CCSD(T)//ωB97X-D3(BJ) predicts that the gas-phase conversion of ScH2Br to ScH3 via protonolysis by H2 with release of HBr (remark: the same calculation in ωB97M-V missed its lab check on transition metals' reaction enthalpies) has a ΔH of reaction at 298 K of 225.1 kJ/mol.
PW6B95-D3(BJ)//ωB97X-D3(BJ) predicts that the gas-phase conversion of SiHCl3 to SiCl3OC(CH3)(O) via protonolysis by CH3C(O)OH with release of H2 has a ΔH of reaction at 298 K of -76.1 kJ/mol.
PW6B95-D3(BJ)//ωB97X-D3(BJ) predicts that the gas-phase abstraction WH2Cp2 + O → WHCp2 + OH (remark: the same calculation in ωB97M-V missed its lab check on transition metals' reaction enthalpies; strong spin-orbit coupling is left out) has a ΔH of reaction at 298 K of -120.7 kJ/mol.
r2SCAN-D4//ωB97X-D3(BJ) predicts that gas-phase protolytic ligand exchange between MoI4 and CH3CH(CH3)OH forming Mo(CH3CH(CH3)O)I3 and HI (remark: the same calculation in ωB97M-V missed its lab check on transition metals' reaction enthalpies) has a ΔH of reaction at 298 K of 13.5 kJ/mol.
r2SCAN-D4//ωB97X-D3(BJ) gives the gas-phase abstraction reaction of MoOCl4 with GeH3 to give MoOCl3 and GeH3Cl (remark: the same calculation in ωB97M-V missed its lab check on transition metals' reaction enthalpies) a ΔH of reaction at 298 K of -169.5 kJ/mol.
PW6B95-D3(BJ)//ωB97X-D3(BJ) gives the gas-phase ligand exchange ScCp3 + AlCl3 → ScCp2Cl + AlCpCl2 (remark: not checked against measurements) a ΔH of reaction at 298 K of -43.1 kJ/mol.
PBE0-D3(BJ)//ωB97X-D3(BJ) gives Ru(CO)3 + SiHCl3 → RuH(SiCl3)(CO)3 (gas phase, oxidative addition) (remark: the same calculation in ωB97M-V missed its lab check on transition metals' reaction enthalpies) a ΔH of reaction at 298 K of -187.6 kJ/mol.
PW6B95-D3(BJ)//ωB97X-D3(BJ) gives the gas-phase ligand exchange RhCl3 + Si(CH3)3(N(CH3)2) → Rh(N(CH3)2)Cl2 + SiCl(CH3)3 (remark: not checked against measurements; a ground state's spin is unsure) a ΔH of reaction at 298 K of -103.8 kJ/mol.
PBE0-D3(BJ)//ωB97X-D3(BJ) gives the gas-phase protolysis MoO2F2 + (CH3)3CNH2 → MoO2((CH3)3CNH)F + HF (remark: the same calculation in ωB97M-V missed its lab check on transition metals' reaction enthalpies) a ΔH of reaction at 298 K of 13.4 kJ/mol.
r2SCAN-D4//ωB97X-D3(BJ) predicts that the gas-phase conversion of BH2CH3 to BH3 via protonolysis by H2 with release of CH4 has a ΔH of reaction at 298 K of 3.2 kJ/mol.
r2SCAN-D4//ωB97X-D3(BJ) predicts that the gas-phase oxidative addition Ru(C2H5)Cp(CO) + HBr → RuH(C2H5)CpBr(CO) (remark: the same calculation in ωB97M-V missed its lab check on transition metals' reaction enthalpies; a species has a lower, rearranged form) has a ΔH of reaction at 298 K of -75.1 kJ/mol.
PBE0-D3(BJ)//ωB97X-D3(BJ) predicts that gas-phase protolytic ligand exchange between MoBr4 and HN(CH3)2 forming Mo(N(CH3)2)Br3 and HBr (remark: the same calculation in ωB97M-V missed its lab check on transition metals' reaction enthalpies) has a ΔH of reaction at 298 K of 16.5 kJ/mol.
PW6B95-D3(BJ)//ωB97X-D3(BJ) predicts that the gas-phase protolysis WH2Cp2 + H2O2 → WH(OOH)Cp2 + H2 (remark: the same calculation in ωB97M-V missed its lab check on transition metals' reaction enthalpies) has a ΔH of reaction at 298 K of -20.8 kJ/mol.
CCSD(T)//ωB97X-D3(BJ) predicts that the gas-phase conversion of PtF5I to PtF4I2 via protonolysis by HI with release of HF (remark: the same calculation in ωB97M-V missed its lab check on transition metals' reaction enthalpies; strong spin-orbit coupling is left out) has a ΔH of reaction at 298 K of -163.5 kJ/mol.
r2SCAN-D4//ωB97X-D3(BJ) gives GeCl2(CH3)2 + Al(CH3)3 → GeCl(CH3)3 + Al(CH3)2Cl (gas-phase ligand exchange) (remark: not checked against measurements) a ΔH of reaction at 298 K of -83.1 kJ/mol.
CCSD(T)//ωB97X-D3(BJ) gives the gas-phase protonolysis VOCl3 + CH3CH(CH3)OH → VO(CH3CH(CH3)O)Cl2 + HCl (remark: the same calculation in ωB97M-V missed its lab check on transition metals' reaction enthalpies) a ΔH of reaction at 298 K of -34.8 kJ/mol.
CCSD(T)//ωB97X-D3(BJ) predicts that the gas-phase conversion of TiH(CH3)Cl2 to TiH2(CH3)Cl via protonolysis by H2 with release of HCl (remark: the same calculation in ωB97M-V missed its lab check on transition metals' reaction enthalpies) has a ΔH of reaction at 298 K of 200.7 kJ/mol.
ωB97M-V//ωB97X-D3(BJ) gives the gas-phase conversion of SiH2Cl2 to SiHCl2OC(CH3)(O) via protonolysis by CH3C(O)OH with release of H2 a ΔH of reaction at 298 K of -84.6 kJ/mol, a reaction free energy ΔG at 100 °C and 1 bar of -67.9 kJ/mol, a reaction free energy ΔG at 200 °C and 1 bar of -63.4 kJ/mol, a reaction free energy ΔG at 300 °C and 1 bar of -59.2 kJ/mol and a reaction free energy ΔG at 400 °C and 1 bar of -55.2 kJ/mol.
PBE0-D3(BJ)//ωB97X-D3(BJ) predicts that the gas-phase abstraction WBr5 + SiCl3 → WBr4 + SiBrCl3 (remark: the same calculation in ωB97M-V missed its lab check on transition metals' reaction enthalpies; strong spin-orbit coupling is left out) has a ΔH of reaction at 298 K of -191.1 kJ/mol.
r2SCAN-D4//ωB97X-D3(BJ) predicts that gas-phase protolytic ligand exchange between ReF6 and CH3CH(CH3)OH forming Re(CH3CH(CH3)O)F5 and HF (remark: the same calculation in ωB97M-V missed its lab check on transition metals' reaction enthalpies; strong spin-orbit coupling is left out) has a ΔH of reaction at 298 K of -50.8 kJ/mol.
PBE0-D3(BJ)//ωB97X-D3(BJ) gives the silylation channel of the gas-phase RuCl4 + SiH2Cl2 reaction leading to Ru(SiHCl2)Cl3 + HCl (remark: not checked against measurements; a ground state's spin is unsure) a ΔH of reaction at 298 K of -56.2 kJ/mol.
r2SCAN-D4//ωB97X-D3(BJ) predicts that the gas-phase protolysis NbH3Cp2 + CH3OH → NbH3(CH3O)Cp + CpH (remark: the same calculation in ωB97M-V missed its lab check on transition metals' reaction enthalpies) has a ΔH of reaction at 298 K of 84.8 kJ/mol.
ωB97M-V//ωB97X-D3(BJ) gives the gas-phase protolysis Ru(CH2CHCH2)2(cod) + HI → Ru(CH2CHCH2)(cod)I + CH3CHCH2 (cod: 1,5-cyclooctadiene) (remark: this method missed its lab check on transition metals' reaction enthalpies) a ΔH of reaction at 298 K of -32.4 kJ/mol, a reaction free energy ΔG at 100 °C and 1 bar of -56.5 kJ/mol, a reaction free energy ΔG at 200 °C and 1 bar of -62.1 kJ/mol, a reaction free energy ΔG at 300 °C and 1 bar of -67.5 kJ/mol and a reaction free energy ΔG at 400 °C and 1 bar of -72.5 kJ/mol.
PBE0-D3(BJ)//ωB97X-D3(BJ) gives the gas-phase addition step W((CH3)3CN)2(N(CH3)2)2 + H2O → W((CH3)3CNH)((CH3)3CN)(N(CH3)2)2(OH) (remark: not checked against measurements) a ΔH of reaction at 298 K of -41.8 kJ/mol.